compound, symmetry, system, method, remark, result, lab value
orthorhombic Hf2Zr2Co2In5, #55, -, r²SCAN, -, magnetic moment 0.00 μ_B/atom, -
cubic Lu3SnC (310), #221, -, r2SCAN+rVV10, -, E_vac − E_F 3.32 eV, -
orthorhombic Mg2Pt3In (151), #65, -, r²SCAN, -, surface energy per unit area 1.36 J/m^2, -
monoclinic HgCrTeO6, #15, -, HSE06, -, computed direct gap E_g^dir 2.68 eV; computed band gap with SOC 2.62 eV, -
triclinic CuHf15O32 (10-1), #1, -, r²SCAN, may be polar, surface energy per unit area 1.47 J/m^2, -
orthorhombic In2SnO5, #36, -, HSE06, -, E_form -1.61 eV per atom, -
tetragonal TlAgS2, #122, -, r²SCAN, -, volume 25.7 Å³/atom, -
tetragonal Eu2H5, #141, -, r²SCAN, -, volume 11.6 Å³/atom, -
rhombohedral NaV6Se8, #148, -, r2SCAN+rVV10, -, magnetic moment 0.00 μ_B/atom, -
T2-MgAl2C2, -, -, "the study of doping limits (r2SCAN, against HSE06's band edges)", -, n-type doping limit (E_CBM − E_F) 0.24 eV; VBM-referenced Fermi energy at the hole-doping limit -0.02 eV, -
tetragonal ZrNi2Si2, #139, F interstitial (F(i)), r²SCAN, -, E_bind (single F interstitial) 0.03 eV; lattice volume expansion due to a single fluorine interstitial 12.3 Å³; change in total magnetization of the cell upon insertion of one F atom 0.00 Bohr magnetons, -
tetragonal WZnAl2, #139, -, r²SCAN, -, compression modulus 165 GPa, -
tau-manganese aluminum (101), #123, -, r²SCAN, -, surface energy per unit area 1.61 J/m^2, -
langasite-type La3Ga5SnO14, -, -, HSE06, -, computed band gap E_g 5.20 eV, band gap = 4.6 eV (langasite family)
tetragonal LaMg6Ge2, #123, -, r²SCAN, -, E_form -0.34 eV per atom, -
ThCu6Si2, P4/mmm, -, r²SCAN, -, magnetic moment 0.00 μ_B/atom, -